| crystal | symmetry | system | functional | result |
|---|---|---|---|---|
| cubic Au | Fm-3m | S interstitial at the 60° 1/2⟨110⟩ dislocation, b = 1/2⟨110⟩, line direction ⟨110⟩, slip plane (111), defect spacing of 8.7 Å along the line | PBEsol | nearest-neighbor distance of S in the bulk 2.27 Å; net charge on the sulfur atom from Löwdin population analysis, in the bulk -0.45 e |
| cubic Si | Fd-3m | S_Si at the perfect screw dislocation, Burgers vector 1/2⟨110⟩, line along ⟨110⟩, core structure: glide set, reconstructed with a double period, one defect per 15.4 Å of line | r²SCAN | nearest-neighbour distance of S in the bulk, charge state +1 2.44 Å; Löwdin charge of S in the bulk, charge state +1 -0.08 e; Hirshfeld magnetic moment of S in the bulk in charge state +1 0.06 μ_B |